Calculated properties

At the DFT (r2SCAN) level, diffusion of the Sc self-interstitial along the Σ3 (112)[1-10] symmetric tilt grain boundary in L12 Al3Sc (remark: not checked against measurements; the defect's lowest form includes an antisite, and might come apart) shows a defect segregation energy, E_seg, from the Al3Sc bulk to the boundary (negative for attraction) of -3.51 eV.

At the RPBE level, diffusion of the interstitial H along the coincidence interface of Al3Sc(111) with Ru(0001) (matched at 3:13 surface cells, rotated by 16.1°, Ru strained by 2.7% and 2.7%) (remark: the same calculation in r2SCAN missed its lab check; an idealized interface) shows a defect segregation energy, E_seg, from the Al3Sc bulk to the boundary (negative for attraction) of -0.61 eV.

According to DFT (PBEsol), diffusion of the Sc vacancy along the coincidence interface of Al3Sc(111) with N-terminated wurtzite AlN(000-1) (matched at 4:13 surface cells, rotated by 13.9°, AlN strained by 3.2% and 3.2%) (remark: the same calculation in r2SCAN missed its lab check; an idealized interface) has a defect segregation energy, E_seg, from the Al3Sc bulk to the boundary (negative for attraction) of -0.87 eV.